Q: What does r2SCAN meta-GGA give for an In atom (bonded to 6 O; 3.64 Å from the defect) at interstitial H (charge -1; as H on metal; nearest metals Zn at 1.7 Å, In at 2.0 Å, Zn at 2.5 Å, In at 3.1 Å and In at 3.3 Å) in amorphous indium zinc oxide with an atomic In:Zn ratio of 2:1 (remark: such values missed their lab check, which had only other elements; a learned potential made the glass; usually not the lowest form at this charge; includes a lasting rearrangement of the glass)?
A: The quadrupole coupling C_Q of ¹¹⁵In is -258 MHz and the field-gradient asymmetry η is 0.82.

Task: estimate the r2SCAN with semicore states result for an In atom (bonded to 6 O at 2.10 to 2.29 Å) (the lower in coupling of 2 such) in amorphous indium zinc oxide with an atomic In:Zn ratio of 5:1 (pristine structure from quench run 6) (remark: such values missed their lab check, which had only other elements; a learned potential made the glass).
Answer: quadrupole coupling C_Q of ¹¹⁵In -156 MHz

Task: estimate the r2SCAN with semicore states result for an In atom (bonded to 6 O at 2.06 to 2.21 Å) in amorphous indium gallium zinc oxide with an atomic ratio of In:Ga:Zn = 3:2:1 (pristine structure from quench run 7) (remark: such values missed their lab check, which had only other elements; a learned potential made the glass).
Answer: quadrupole coupling C_Q of ¹¹⁵In 150 MHz

Task: estimate the LAK on r2SCAN geometries result for an In atom (bonded to 6 O at 2.09 to 2.25 Å) in In₂O₃ in the amorphous phase (pristine structure from quench run 7) (remark: such values missed their lab check, which had only other elements; a learned potential made the glass).
Answer: quadrupole coupling C_Q of ¹¹⁵In -116 MHz

Q: What does LAK on r2SCAN geometries give for an In atom (bonded to 5 O; to 6 O without the defect; 4.00 Å from the defect) at an O vacancy (charge 0; the missing O was bonded to 2 In, 1 Ga and 1 Zn; nearest metals Zn at 1.7 Å, Ga at 2.0 Å, In at 2.4 Å, In at 2.6 Å and Ga at 3.2 Å) in amorphous indium gallium zinc oxide with an atomic ratio of In:Ga:Zn = 4:1:1 (remark: such values missed their lab check, which had only other elements; a learned potential made the glass)?
A: The quadrupole coupling C_Q of ¹¹⁵In is 227 MHz.

Q: What does HSE06 on r2SCAN geometries give for an In atom (bonded to 5 O; to 6 O without the defect; 2.44 Å from the defect) at an O vacancy (charge +2; the missing O was bonded to 2 In and 2 Zn; nearest metals In at 2.4 Å, In at 2.4 Å, Zn at 2.6 Å, Zn at 3.4 Å and Zn at 3.5 Å) in amorphous indium gallium zinc oxide with an atomic ratio of In:Ga:Zn = 2:1:3 (remark: such values missed their lab check, which had only other elements; a learned potential made the glass)?
A: The quadrupole coupling C_Q of ¹¹⁵In is 251 MHz.

Task: estimate the r2SCAN meta-GGA result for an In atom (neighbours O at 2.10, 2.19, 2.21 and 2.24 Å; H at 1.74 Å; nearest metal In at 3.33 Å; 1.74 Å from the defect) at an O vacancy holding two H (charge 0; as two H on metals; the missing O was bonded to 1 In and 2 Ga; nearest metals Ga at 2.0 Å, Ga at 2.2 Å, In at 2.7 Å, In at 3.4 Å and In at 3.6 Å) in amorphous indium gallium zinc oxide with an atomic ratio of In:Ga:Zn = 3:1:1 (remark: such values missed their lab check, which had only other elements; a learned potential made the glass).
Answer: quadrupole coupling C_Q of ¹¹⁵In -229 MHz and field-gradient asymmetry η 0.84

Q: What does LAK on r2SCAN geometries give for an In atom (bonded to 5 O and 1 H; to 6 O without the defect; 2.36 Å from the defect) at an O vacancy holding one H (charge -1; as H on metal; the missing O was bonded to 2 In and 1 Ga; nearest metals Ga at 1.6 Å, In at 2.4 Å, In at 2.5 Å, Ga at 3.2 Å and Ga at 3.4 Å) in amorphous indium gallium oxide with an atomic In:Ga ratio of 1:2 (remark: such values missed their lab check, which had only other elements; a learned potential made the glass; metals trap two of the electrons, and in HSE06 such forms are almost never as stable as charge +1; includes a lasting rearrangement of the glass)?
A: The quadrupole coupling C_Q of ¹¹⁵In is 384 MHz.

Task: estimate the LAK on r2SCAN geometries result for an In atom (bonded to 5 O; 3.82 Å from the defect) at an O vacancy holding one H (charge +1; as H on metal; the missing O was bonded to 2 In and 1 Ga; nearest metals Ga at 1.9 Å, In at 2.1 Å, In at 2.2 Å, In at 3.4 Å and In at 3.6 Å) in amorphous indium gallium oxide with an atomic In:Ga ratio of 2:1 (remark: such values missed their lab check, which had only other elements; a learned potential made the glass; the sign means little, as η is near 1).
Answer: quadrupole coupling C_Q of ¹¹⁵In 352 MHz

Task: estimate the LAK on r2SCAN geometries result for an In atom (bonded to 6 O; 3.88 Å from the defect) at interstitial H (charge -1; as H on metal; nearest metals In at 1.7 Å, In at 2.0 Å, In at 3.1 Å, In at 3.5 Å and Ga at 3.7 Å) in amorphous indium gallium zinc oxide with an atomic ratio of In:Ga:Zn = 10:1:1 (remark: such values missed their lab check, which had only other elements; a learned potential made the glass; usually not the lowest form at this charge).
Answer: quadrupole coupling C_Q of ¹¹⁵In 175 MHz

Q: What does LAK on r2SCAN geometries give for an In atom (bonded to 6 O at 2.08 to 2.29 Å) in amorphous indium gallium oxide with an atomic In:Ga ratio of 3:1 (pristine structure from quench run 5) (remark: such values missed their lab check, which had only other elements; a learned potential made the glass)?
A: The quadrupole coupling C_Q of ¹¹⁵In is 293 MHz.

Q: What does HSE06 on r2SCAN geometries give for an In atom (bonded to 6 O; 3.16 Å from the defect) at interstitial H (charge +1; as a hydroxyl; nearest metals In at 2.4 Å, Zn at 2.5 Å, In at 2.6 Å, In at 2.7 Å and In at 3.0 Å) in amorphous indium gallium zinc oxide with an atomic ratio of In:Ga:Zn = 5:1:6 (remark: such values missed their lab check, which had only other elements; a learned potential made the glass; the sign means little, as η is near 1)?
A: The quadrupole coupling C_Q of ¹¹⁵In is -134 MHz.